Simulation summary

Task: estimate the DFT (LDA) result for AlB3N3P (space group Pmm2) (at 3 GPa) (remark: doubtful).
Answer: directionally averaged hole effective mass (harmonic mean) 0.464 mₑ

Q: What does WC give for HfTiCrN3 (space group #107)?
A: The net spin moment is 0.34 μB/atom.